DFT results

Within PBEsol on HSE06 geometries, Mg on Ti's site next to a vacancy of O in rutile TiO2 (space group P42/mnm) (charge -1, spin 1/2, about C1 symmetry, nucleus: Ti with 6 O at 1.97 to 2.05 Å, with the most spin) (remark: not checked against measurements) is found to have a ⁴⁷Ti quadrupolar coupling constant of 6.12 MHz.

Within DD-PBE0 on HSE06 geometries, O replacing N paired with Ti replacing Al in aluminum nitride (charge -1, spin 3/2, about C1 symmetry, nucleus: Ti with 3 N at 2.06 to 2.21 Å and 1 O at 2.16 Å, part of the defect and with the most spin) (remark: not checked against measurements) is found to have a ⁴⁷Ti quadrupolar coupling constant of -26.4 MHz.